Simulation summary

At the HISS level, I substituting for Te in Y4As3Te (P63/mmc) (1 in 6) shows a density of states within about 0.4 eV of the Fermi level of 0.245 states/eV per atom. According to EAM (force field), the (001) surface plane of Fe3Ni2 (Pmna) (11.3 Å film) has a surface energy of 1.89 J/m2. At the r2SCAN meta-GGA level, the (0001) surface plane of Mn3Ge (P63/mmc) (6.2 Å film) (remark: doubtful) shows a work function of 4.51 eV. According to DFT (PBEsol), Mg2RhSn (P63/mmc) (remark: doubtful) has a density of states within about 0.4 eV of the Fermi level of 0.378 states/eV per atom.